DFT (PBEsol) run on Ti2C [I41/amd], Ta_Ti defect, 1 in every 16 substituted finished: substitution energy = 0.2 eV
r²SCAN+D3(BJ) run on Pt2S3 [C2/m], Se_S defect (site 3 of 3), 1 in every 18 substituted finished: substitution energy = 0.2 eV
MACE-MPA-0 (machine-learned potential) run on Ag2HPO4 [P3112], Pt_Ag defect (5-fold site), 1 in every 6 substituted finished: substitution energy = 1.3 eV
r2SCAN meta-GGA run on Ga7AlAs8 [Fmm2], In substituting for Ga (site 2 of 3), 1 in 14 finished: substitution energy = 0.3 eV
PET-MAD-S 1.6 (machine-learned potential) run on Be2Hf [P6/mmm], Sc_Hf defect, 1 in every 12 substituted finished: substitution energy = 0.6 eV
r²SCAN+rVV10 run on Ge2Sb4Se3Te5 [Cm], P substituting for Se (next to 3 Sb), 1 in 9 finished: substitution energy = 0.9 eV
DFT (PBEsol) run on Cs5AuAs2 [R-3m], Cd substituting for Au, 1 in 4 (remark: doubtful) finished: substitution energy = 1.0 eV
DFT (PBEsol) run on NaBa3TaO6 [R-3c], Hf_Ta defect, 1 in every 4 substituted finished: substitution energy = 1.5 eV